- Rb2AgNbS4, (010)-cut slab, about 14 Å thick, with Te for the outermost S: PBEsol EA 3.6 eV
- rhombohedral Pb2Cd2SnSe5 [R-3m], (11-20)-oriented surface, 8.4 Å film: PBEsol EA 3.9 eV